First-principles data

Calculations on V3WSeTe7 (space group R3m, #160) with PBEsol yield a density of states within about 0.4 eV of the Fermi level of 0.444 states/eV per atom, a spin polarisation near the Fermi level of -15.48 % and a largest spin moment on one atom of 1.247 μB.

Calculations on the point defect Bi_P in Ca5SbP2 (space group Fmmm, #69) (1 out of 8) with optB86b-vdW yield a density of states within about 0.4 eV of the Fermi level of 0.289 states/eV per atom.

Calculations on the point defect Au_Cu in CuIr7 (space group Fm-3m, #225) (1 out of 4) with BLYP yield a density of states within about 0.4 eV of the Fermi level of 1.199 states/eV per atom.

With SCAN+rVV10, we obtain for In2La6N (space group Fm-3m, #225) a density of states within about 0.4 eV of the Fermi level of 0.906 states/eV per atom.